Calculated properties

Within r2SCAN + SOC, C5H10N2O8Zn (P-1) is found to have a hole-band spin splitting of 0.00 meV, a coefficient α of the SOC-induced valence-band spin splitting of 0.00 eV Å, a spin-orbit-induced spin splitting in the conduction band of 0.00 meV and a SOC-induced spin-splitting parameter α (conduction band) of 0.00 eV Å.
barium yttrium manganese oxide (BaYMn2O5) (P4/nmm) was studied in DFT-HSE06, where its density of states effective mass of holes equals 2.5 m₀ and its effective density of states for holes at room temperature equals 1e+20 cm⁻³.